Calculated properties

HgGeSb2 (R3m) / PBEsol / a: 4.492 Å / c-axis lattice parameter: 21.74 Å / crystal density: 6.774 g/cc / average nearest-neighbour interatomic distance: 2.687 Å / shortest interatomic distance: 2.628 Å
Ta2NbN3 (P-62m), (10-10) surface, 18.0 Å film / SevenNet-0 (machine-learned potential) / surface energy per unit area: 1.92 J m-2